Simulation summary

At the DFT-HSE06 level, V_O in a-In-Ga-Zn-O (In:Ga:Zn = 2:3:1) (174-atom cell, configuration 6, Fermi energy at the conduction band edge, ½O2 reference) (remark: a learned potential made the glass; not checked against measurements) shows a formation energy at the most stable site in charge state +2 of 2.14 eV and a formation energy at the most stable site in charge state 0 of 2.49 eV.